First-principles data

formula  symmetry  theory  result  expt.
HfP  Fm-3m  DFT (r2SCAN)  density ρ 9.76 g cm⁻³; decomposition energy (negative if stable) 76 meV atom⁻¹; cohesive energy E<sub>c</sub> 6.23 eV/atom; Fermi-level density of states 0.40 per eV per atom  HfP (P63/mmc): density 9.78 g/cm³ (X-ray)
Sr<sub>2</sub>MgAs<sub>2</sub>  Cmc2<sub>1</sub>  r2SCAN+rVV10  density ρ 4.07 g cm⁻³; decomposition energy (negative if stable) -22 meV atom⁻¹; cohesive energy E<sub>c</sub> 3.65 eV/atom  -
Li<sub>2</sub>PdC<sub>3</sub>  P-3m1  DFT (r2SCAN)  density ρ 3.38 g cm⁻³; cohesive energy E<sub>c</sub> 5.05 eV/atom; Fermi-level density of states 0.247 per eV per atom  -
Li<sub>3</sub>Sc<sub>3</sub>Ge<sub>2</sub>As  P-62m  DFT (r2SCAN)  density ρ 3.97 g cm⁻³; decomposition energy (negative if stable) 30 meV atom⁻¹; cohesive energy E<sub>c</sub> 3.90 eV/atom; Fermi-level density of states 0.64 per eV per atom  -
CaLaN<sub>2</sub>H  R3m  r2SCAN+rVV10  density ρ 4.89 g cm⁻³; decomposition energy (negative if stable) 37 meV atom⁻¹; cohesive energy E<sub>c</sub> 4.86 eV/atom  -
half-Heusler LiMgSb  F-43m  DFT (r2SCAN)  density ρ 3.48 g cm⁻³; decomposition energy (negative if stable) -85 meV atom⁻¹; cohesive energy E<sub>c</sub> 2.65 eV/atom  -
BaCeO<sub>3</sub>  Pm-3m  r2SCAN+rVV10  density ρ 6.22 g cm⁻³; decomposition energy (negative if stable) 51 meV atom⁻¹; cohesive energy E<sub>c</sub> 6.45 eV/atom  BaCeO3 (perovskite type, Pnma): density 6.355 g/cm³ (X-ray cell volume)
Re3Se4Cl  P-1  r2SCAN+rVV10  density ρ 8.49 g cm⁻³; decomposition energy (negative if stable) -35 meV atom⁻¹; cohesive energy E<sub>c</sub> 5.09 eV/atom  -
HfTeSe  P3m1  r2SCAN+D4  density ρ 7.44 g cm⁻³; decomposition energy (negative if stable) 8 meV atom⁻¹  -
TlSnAs  R3m  r2SCAN+rVV10  density ρ 7.72 g cm⁻³; cohesive energy E<sub>c</sub> 3.01 eV/atom; Fermi-level density of states 0.249 per eV per atom  -
ThIrGe  P-62m  DFT (r2SCAN)  density ρ 13.34 g cm⁻³; decomposition energy (negative if stable) 3 meV atom⁻¹; cohesive energy E<sub>c</sub> 6.62 eV/atom; Fermi-level density of states 0.19 per eV per atom  -
YCu<sub>2</sub>Si<sub>2</sub>  I4/mmm  DFT (r2SCAN)  density ρ 5.80 g cm⁻³; decomposition energy (negative if stable) -99 meV atom⁻¹; Fermi-level density of states 0.22 per eV per atom  -
Sr2Mg2Hg  I4/mmm  DFT (r2SCAN)  density ρ 4.47 g cm⁻³; decomposition energy (negative if stable) 49 meV atom⁻¹; cohesive energy E<sub>c</sub> 1.75 eV/atom; Fermi-level density of states 0.62 per eV per atom  -
Y2O2IBr  P4mm  r2SCAN+rVV10  density ρ 5.27 g cm⁻³; decomposition energy (negative if stable) 5 meV atom⁻¹; cohesive energy E<sub>c</sub> 6.04 eV/atom  -
Ag<sub>2</sub>SiP<sub>2</sub>  Ibam  r2SCAN+rVV10  density ρ 5.44 g cm⁻³; decomposition energy (negative if stable) 87 meV atom⁻¹; cohesive energy E<sub>c</sub> 3.67 eV/atom  -
ThPd<sub>3</sub>  Pm-3m  DFT (r2SCAN)  density ρ 12.38 g cm⁻³; cohesive energy E<sub>c</sub> 5.47 eV/atom; Fermi-level density of states 0.384 per eV per atom  -